First-principles data

[PBE] SrPbTi2O6 (P4/mmm), -2% biaxial strain in the (001) plane: V/N = 12 Å³/atom
[PBEsol] YGa2N3 (P21/m): lowest zone-centre optic mode frequency (negative when imaginary) = -88.15 cm⁻¹
[LDA] InB2Sb2As (P3m1), under 6 GPa: V/N = 19 Å³/atom
[PET-MAD-S 1.6 (machine-learned potential)] intermetallic Ni3Al5 (P4/mmm), (001) in-plane biaxial strain of +1%: ΔE vs. the undeformed cell = 0.454 meV atom⁻¹, average in-plane stress (tensile positive) = 0.538 GPa
[MACE-MPA-0 (machine-learned potential)] tantalum niobium phosphide (TaNbP2) (P3m1): V/N = 16 Å³/atom
[PBE] In3Ga2P3As2 (R3m), at 1 GPa: V/N = 25 Å³/atom
[rev-vdW-DF2] Al2TeSe (P3m1): calculated energy gap = 1.0 eV
[MACE-MPA-0+D3(BJ) (machine-learned potential)] ZnAg2SiSe4 (P1): bulk elastic modulus = 36 GPa